[r2SCAN] Ba2HFI2 (P21/m), 2 + 2 superlattice: average distance from F to its 4 nearest neighbors = 2.698 Å, average distance from H to its 4 nearest neighbors = 2.717 Å